Simulation summary

With r2SCAN, we obtain for CsLi2Sb (Pmmn) (temperature: 300, carriers: electrons, doping: 19) an AMSET electron mobility along the second-best axis at 300 K of 45 cm2/V·s, a POP share of the total electron scattering rate at 300 K (pure crystal) of 99 %, a polar optical phonon scattering rate of electrons in the pure crystal at 300 K of 130.9 per ps, an AMSET carrier mobility at an n-type doping level of 10¹⁹ cm⁻³ and T = 300 K of 104 cm2/V·s, an electrical conductivity at an electron concentration of 10¹⁹ cm⁻³ and 300 K (AMSET) of 166 S/cm and a maximum n-type power factor along the best axis at 300 K (AMSET) of 5.5 μW/(cm K²).